{"formula": "AgAl4Ge2Y", "sg": "#166", "xc": "SevenNet-0 (machine-learned potential)", "elastic stiffness c11 [GPa]": 95.19, "elastic stiffness c12 [GPa]": 67.69, "elastic stiffness c13 [GPa]": 70.27, "elastic stiffness c33 [GPa]": 105.1, "elastic stiffness c44 [GPa]": 0.99}
{"formula": "SiGeC4N8", "sg": "P-43m", "xc": "HSE06", "remark": "doubtful: two programs disagree under PBEsol", "ΔHf [eV per atom]": 0.0}